HSE06 hybrid DFT predicts that Ba2AgBi in Fm-3m has a calculated direct gap Eg^dir of 0.76 eV.
HSEsol predicts that Mn2GaAlSi2 in P4mm has an εs of 41.8.
r2SCAN meta-GGA predicts that ScZrCN in R3m has a heat of formation of -1.48 eV per atom.
r2SCAN meta-GGA gives Na3BaTa4O12 in Im-3 a K0 of 142 GPa.